First-principles data

At the transition-state theory on HSE06-D3(BJ) on r²SCAN+rVV10 geometries level, one Cl atom on free-standing graphene with a divacancy whose 4 rim atoms each carry one H (remark: not checked against measurements; the atom probably desorbs more easily than it passes; rough, by a factor of ten or more; no tunnelling) shows a base-10 logarithm of the through-sheet barrier-crossing rate in s⁻¹ (from the landing position, 25 °C) of -55.2 and a base-10 logarithm of the through-sheet barrier-crossing rate in s⁻¹ (from the landing position, 400 °C) of -17.8.